NbRu₂Co (P4/mmm, #123) by MACE-MPA-0 (machine-learned potential) → E_form -0.11 eV/atom
14H-SiC, at 2.5 gigapascals by PBEsol (remark: doubtful: the k-points may have missed a band edge, or a crossing of bands) → CBM effective mass 0.47 m₀ [measured: SiC (phase not stated) at ambient pressure: electron mass 0.6 m_e (mean value)]